Computed values

Calculations on the band of the Si-O stretch of OH bonded to Si (the lower in wavenumber of 2 such; 2 modes per cell) at the reacting site after the step O-Ru(C5H5)* + HCOOH → O-Ru(O2CH)* + CpH (earlier: RuCp2 binds at O-H and loses Cp as CpH) on Q³ α-cristobalite SiO2(101) surface (4.9 SiOH nm⁻²) (cell area 1.6 nm²) with rev-vdW-DF2 (remark: the product may have lower forms) yield a mean length of the stretching bonds of 1.642 Å.